DFT results

At the optB88-vdW level, a Hg(In) center in tetragonal LaPd6In (No. 123) (1 in 4) (remark: doubtful: it includes the strain energy of another functional's geometry) shows a substitution energy of 1.4 eV. According to MACE-MPA-0 (machine-learned potential), a Bi(Ge) center in hexagonal Ni2Ge (No. 194) (1 in 12) has a substitution energy of 2.0 eV. According to DFT (PBEsol), a S(Se) center in tetragonal LaPd4Se2 (No. 136) (1 in 8) has a substitution energy of -0.1 eV. At the OFR2 level, W substituting for Pd in TaPd2 (Immm) (1 in 18) (remark: doubtful: it includes the strain energy of another functional's geometry) shows a substitution energy of 2.2 eV. According to rMS-RPBEl, Bi substituting for Zn in Mg2ZnS2Se (Cmc21) (1 in 8) (remark: doubtful: it includes the strain energy of another functional's geometry) has a substitution energy of 2.9 eV. According to vdW-DF2, a Mo(Si) center in monoclinic BaSiP2O8 (No. 12) (1 in 4) (remark: doubtful: it includes the strain energy of another functional's geometry) has a substitution energy of 2.1 eV. At the MACE-MPA-0 (machine-learned potential) level, Y substituting for Ta in wolframite InTaO4 (P2/c) (1 in 4) shows a substitution energy of 3.2 eV. At the MACE-MPA-0 (machine-learned potential) level, an As(S) center (site 3 of 4) in orthorhombic W2MoVS8 (No. 44) (1 in 16) (remark: doubtful: it includes the strain energy of another functional's geometry) shows a substitution energy of 1.6 eV. At the DFT (PBEsol) level, an Ag(Mg) center (site 1 of 2) in tetragonal Mg3HfAu4 (No. 123) (1 in 12) shows a substitution energy of 1.0 eV. According to hybrid DFT (HSE06), Cu substituting for Zn in V2Ir3Zn (P4/mmm) (1 in 4) has a substitution energy of 0.8 eV. According to DFT (r2SCAN), a Sb(Sn) center (site 2 of 2) in tetragonal TaPd12Sn3 (No. 123) (1 in 6) has a substitution energy of 0.6 eV. According to r²SCAN+D3(BJ)-ATM, a Sr(Ba) center in orthorhombic Ba2Pt4Ga3Sb (No. 21) (1 in 6) has a substitution energy of -0.1 eV. According to r²SCAN+SOC, Y substituting for Ca (site 1 of 2) in Ca2InGaN2 (P4mm) (1 in 8) (remark: doubtful: it includes the strain energy of another functional's geometry) has a substitution energy of -1.6 eV. According to DFT (r2SCAN), a Pd(Ga) center in Mo2GaC MAX phase (1 in 8) has a substitution energy of 0.5 eV. At the DFT (LDA) level, an Al(Pt) center in rhombohedral Ca2PtSi (No. 160) (1 in 7) (remark: doubtful: it includes the strain energy of another functional's geometry) shows a substitution energy of 1.7 eV. According to rev-vdW-DF2, a Cu(Ir) center (site 1 of 3) in monoclinic Ir3PtGe4 (No. 6) (1 in 12) (remark: doubtful: it includes the strain energy of another functional's geometry) has a substitution energy of 0.1 eV. According to DFT (r2SCAN), a W(In) center in rock salt InAs (1 in 16) (remark: doubtful) has a substitution energy of 1.2 eV. According to DFT (PBEsol), Cl substituting for Te in Cd3ZnSe3Te (R3m) (1 in 4) has a substitution energy of -0.1 eV. At the DFT (PBEsol) level, an Ag(Rh) center (site 2 of 3) in orthorhombic Sr2MgRh4As3 (No. 21) (1 in 12) shows a substitution energy of 1.4 eV. According to DFT (PBEsol), a Pb(Al) center (next to 6 Al and 6 Nb) in tetragonal Nb3Al5 (No. 123) (1 in 20) has a substitution energy of 2.0 eV. According to hybrid DFT (HSE06), a Mn(Ni) center in cubic TiRuNiAl (No. 216) (1 in 8) has a substitution energy of 0.8 eV. At the DFT (r2SCAN) level, a Fe(Ge) center in tetragonal Hf3Ge2 (No. 127) (1 in 12) shows a substitution energy of 2.5 eV. According to hybrid DFT (HSE06), a C(B) center in orthorhombic PdNi2B (No. 63) (1 in 6) has a substitution energy of 1.7 eV. At the PET-OMat-S (machine-learned potential) level, a Cl(Se) center (site 2 of 2) in monoclinic Pb7S4Se3 (No. 12) (1 in 9) shows a substitution energy of -0.9 eV. According to rev-vdW-DF2, Pt substituting for Ga in Ga2Te5 (I4/m) (1 in 8) (remark: doubtful: it includes the strain energy of another functional's geometry) has a substitution energy of 1.9 eV. According to optB88-vdW, Ru substituting for Pt (11-fold site) in Pt2Ge (P31m) (1 in 18) (remark: doubtful: it includes the strain energy of another functional's geometry) has a substitution energy of 0.9 eV. At the DFT (PBEsol) level, an Al(Cd) center (site 2 of 2) in monoclinic CdZn2S3 (No. 8) (1 in 6) shows a substitution energy of 0.2 eV. At the DFT (PBEsol) level, a Pb(Zn) center in monoclinic ZnMoO4 (No. 13) (1 in 8) shows a substitution energy of 1.3 eV. At the DFT (PBEsol) level, a P(N) center in trigonal Zr2TiMo3N6 (No. 149) (1 in 18) shows a substitution energy of 2.4 eV. According to BEEF-vdW, a Sc(Au) center in purple plague (AuAl2) (No. 225) (1 in 16) (remark: doubtful: it includes the strain energy of another functional's geometry) has a substitution energy of 2.0 eV. At the DFT (r2SCAN) level, a Pt(Ru) center in tetragonal BaLaRu2Ge2 (No. 99) (1 in 8) shows a substitution energy of -0.7 eV. At the PET-OMAD-S (machine-learned potential) level, a S(N) center (next to 2 Hf, 2 Nb and 2 Ti) in orthorhombic HfTi2NbN4 (No. 65) (1 in 16) shows a substitution energy of 2.6 eV.